crystal, symmetry, functional, surface energy σ [J/m^2]
Mg1 Sb4 Se7(0001) surface, "P-3m1, no. 164", r²SCAN, 0.04